First-principles data

formula	space group	case	method	remark	result
Pb3SSe2	No. 2	neutral Pb_i, 24-atom host supercell, chemical potentials taken from the elemental phases	AM05	doubtful: it includes the strain energy of another functional's geometry	defect formation energy 2.22 eV
Cs4TlCl5	No. 79	neutral Tl_i, 40 atoms per supercell	CAM-B3LYP	-	calculated energy gap between occupied and unoccupied states 3.689 eV; total spin magnetic moment of the cell 1 Bohr magnetons; maximum local spin moment 0.145 Bohr magnetons
SnGeTe2	No. 8	In_Sn (site 3 of 4), on 1 of 12 sublattice sites	PBEsol	-	calculated energy gap between occupied and unoccupied states 0.000 eV
A15 Nb3Al	No. 223	Mg_Al, on 1 of 16 sublattice sites	r²SCAN+rVV10	-	substitutional energy 1.86 eV
Sr2CN2F2	P-3m1	(11-20) surface, 10.0 Å film	r²SCAN	-	surface energy σ 0.62 J m⁻²
Nb5Mo4	No. 139	(100) face, 14.4 Å thick film	PBEsol	-	surface energy σ 3.58 J m⁻²
GaSiTe4	No. 82	S_Te, on 1 of 20 sublattice sites	PBEsol	-	substitutional energy -0.70 eV
Hf3Co6B3Si2Ge	Fmm2	-	r²SCAN	-	formation enthalpy -0.58 eV per atom
Ru6Pt	R-3m	(0001) surface, 15.4 Å film	r²SCAN+SOC	-	density of states within about 0.2 eV of the Fermi energy 1.077 states/eV per atom
In4S3Se3	No. 6	Si_In (site 3 of 8), on 1 of 16 sublattice sites	HSE06+D3(BJ)	-	calculated width of the largest electronic gap close to E_F 1.166 eV; calculated energy gap between occupied and unoccupied states 0.000 eV
Nb2IrCo3	P63/mmc	(10-10) surface, 12.3 Å film	r²SCAN	-	average nearest-neighbor distance 2.455 Å; vertical distance between the film's topmost and bottommost nuclei 11.01 Å; smallest interatomic separation 2.201 Å
La4SnSe3	No. 139	(100) face, 15.4 Å thick film	vdW-DF-C09	-	work function φ 2.68 eV
U2N2Te	No. 164	neutral V_N, 30-atom host supercell, chemical potentials taken from the elemental phases	rVV10	-	defect formation energy 3.83 eV
Fr2ScTlBr6	Fm-3m	neutral Sc-on-Br antisite, 30-atom cell, from the pure elements	r²SCAN	-	defect formation energy 6.16 eV
Mn4Pt2CuAg	No. 21	-	HSE06	not the ground state	volume 15.7 Å^3/atom
NbAuAl	No. 107	(100) face, 8.9 Å thick film	PBEsol	-	calculated band gap E_g 0.00 eV
Pb3O4	No. 55	(100) face, 10.2 Å thick film	HISS	-	ionization potential 7.05 eV
Ag2HgGeS2Se2	No. 42	-	PET-MAD-S 1.6 (machine-learned potential)	without LO-TO splitting	highest phonon wavenumber at q = 0 (without LO–TO splitting) 334 cm^-1
Mo2PtC	No. 164	-	PET-OMAD-S (machine-learned potential)	without LO-TO splitting	highest phonon wavenumber at q = 0 (without LO–TO splitting) 700 cm^-1
Hf2TiS6	-	neutral S_Hf in a sheet, 36 atoms per supercell	HISS	doubtful	CBM depth below vacuum 4.99 eV
CsAuTe2Se	No. 15	neutral V_Cs, 40 atoms per supercell	r²SCAN	-	average nearest-neighbor outward relaxation at the defect site -0.087 Å; maximum host-atom displacement 0.904 Å
Ga3BAs4	No. 1	-	LDA	-	calculated width of the largest electronic gap close to E_F 0.339 eV; calculated energy gap between occupied and unoccupied states 0.339 eV
BaCa6	No. 148	(10-10) face, 4.7 Å thick film	r²SCAN	doubtful: it includes the strain energy of another functional's geometry	surface energy σ 0.50 J m⁻²
ScAgTe2	No. 160	(11-20) face, 8.4 Å thick film	LDA	-	CBM depth below vacuum 4.54 eV